Computed values

PET-MAD-S 1.6 (machine-learned potential) gives rhombohedral zinc germanium dinitride in #160 ((0001) plane strained biaxially by +0.8%) a strain energy E_s of 1.728 meV per atom and an average in-plane stress (σ_xx + σ_yy)/2 (tensile > 0) of 2.951 GPa.

GGA-PBEsol gives orthorhombic TiPtSi in #62 ((001) plane strained biaxially by +2%) a strain energy E_s of 11.96 meV per atom and an average in-plane stress (σ_xx + σ_yy)/2 (tensile > 0) of 6.588 GPa.

PET-MAD-S 1.6 (machine-learned potential) gives monoclinic Ti2WMoC4 in #12 ((001) plane strained biaxially by +3%) a strain energy E_s of 28.42 meV per atom and an average in-plane stress (σ_xx + σ_yy)/2 (tensile > 0) of 14.43 GPa.

PET-OMat-S (machine-learned potential) gives TiPt2PdSi4 in Pm (-3% biaxial strain in the (001) plane) a strain energy E_s of 18.45 meV per atom and an average in-plane stress (σ_xx + σ_yy)/2 (tensile > 0) of -6.646 GPa.

GGA-PBEsol gives monoclinic ordered Ge0.25Si0.75O2 in #5 (-1% [001] uniaxial strain) a strain energy E_s of 0.389 meV per atom and a uniaxial stress σ (positive in tension) of -0.406 GPa.

r²SCAN gives 3C-carborundum in #216 (+2% [001] uniaxial strain) a strain energy E_s of 4.519 meV per atom and a uniaxial stress σ (positive in tension) of 7.181 GPa.

LDA gives monoclinic CdSn5O6 in #8 (+0.75% [100] uniaxial strain) a strain energy E_s of 0.267 meV per atom and a uniaxial stress σ (positive in tension) of 0.654 GPa.

LDA predicts that beta-SnSe in Cmcm (+0.75% biaxial strain in the (010) plane) has a strain energy E_s of 1.167 meV per atom and an average in-plane stress (σ_xx + σ_yy)/2 (tensile > 0) of 1.006 GPa.

rigid-ion Morse (force field) predicts that orthorhombic TiGeO4 in #65 ((001) plane strained biaxially by +1.6%) has a strain energy E_s of 6.812 meV per atom and an average in-plane stress (σ_xx + σ_yy)/2 (tensile > 0) of 6.623 GPa.

GFN1-xTB (tight binding) predicts that monoclinic Ti4MoN5 in #12 (-3% biaxial (001) strain at constant perpendicular cell length) has a strain energy E_s of 26.12 meV per atom and an average in-plane stress (σ_xx + σ_yy)/2 (tensile > 0) of -16.25 GPa.

LDA gives CsCl-type silver monofluoride ((001) plane strained biaxially by +2%) a strain energy E_s of 4.340 meV per atom and an average in-plane stress (σ_xx + σ_yy)/2 (tensile > 0) of 2.979 GPa.

GGA-PBEsol predicts that TaVO5 in Pnma (-3.6% biaxial strain in the (001) plane, other dimensions held) has a strain energy E_s of 37.46 meV per atom and an average in-plane stress (σ_xx + σ_yy)/2 (tensile > 0) of -9.711 GPa.

rev-vdW-DF2 gives Ge3Br2I4 in P-3m1 (+1% biaxial strain in the (0001) plane) a strain energy E_s of 0.911 meV per atom and an average in-plane stress (σ_xx + σ_yy)/2 (tensile > 0) of 0.451 GPa.

PET-MAD-S 1.6 (machine-learned potential) gives trigonal YLuO3 in #164 ((0001) plane strained biaxially by -0.5%) a strain energy E_s of 0.616 meV per atom and an average in-plane stress (σ_xx + σ_yy)/2 (tensile > 0) of -1.533 GPa.

r²SCAN gives Sn4Ge7Si in P3m1 (+0.75% shear strain between [0001] and [11-20]) a strain energy E_s of 0.136 meV per atom and a tangential stress of 0.239 GPa.

GGA-PBEsol gives cubic indium mononitride (+3% strain along [110], no Poisson relaxation) a strain energy E_s of 9.083 meV per atom and a uniaxial stress σ (positive in tension) of 6.371 GPa.

PET-OMat-S (machine-learned potential) predicts that monoclinic Li2NiTiS4 in #10 (+1% [001] uniaxial strain) has a strain energy E_s of 0.330 meV per atom and a uniaxial stress σ (positive in tension) of 0.664 GPa.

WC predicts that tetragonal ordered Hf0.5Zr0.5O2 in #115 ((001) plane strained biaxially by -2%) has a strain energy E_s of 16.95 meV per atom and an average in-plane stress (σ_xx + σ_yy)/2 (tensile > 0) of -12.53 GPa.

SevenNet-l3i5 (machine-learned potential) gives Ta3NbO10 in Pm (-3.6% biaxial strain in the (010) plane, other dimensions held) a strain energy E_s of 59.23 meV per atom and an average in-plane stress (σ_xx + σ_yy)/2 (tensile > 0) of -14.36 GPa.

PET-OMAD-S (machine-learned potential) predicts that monoclinic GaAl5As6 in #8 (+2% strain along [100], no Poisson relaxation) has a strain energy E_s of 3.393 meV per atom and a uniaxial stress σ (positive in tension) of 2.348 GPa.

MACE-MPA-0 (machine-learned potential) predicts that Pb2TiSnO6 in Fm-3m (+2% uniaxial strain along [110]) has a strain energy E_s of 0.962 meV per atom and a uniaxial stress σ (positive in tension) of 2.275 GPa.

SevenNet-0 (machine-learned potential) gives hexagonal CuSn in #191 ((0001) plane strained biaxially by +1.2%) a strain energy E_s of 1.682 meV per atom and an average in-plane stress (σ_xx + σ_yy)/2 (tensile > 0) of 1.105 GPa.

GGA-PBEsol predicts that CuPt-ordered InSb0.5As0.5 in #160 ((0001) plane strained biaxially by +1.2%) has a strain energy E_s of 2.635 meV per atom and an average in-plane stress (σ_xx + σ_yy)/2 (tensile > 0) of 1.112 GPa.

r²SCAN gives trigonal ordered Ta0.5Nb0.5Al5 in #149 ((0001) plane strained biaxially by +2.25%) a strain energy E_s of 9.174 meV per atom and an average in-plane stress (σ_xx + σ_yy)/2 (tensile > 0) of 4.043 GPa.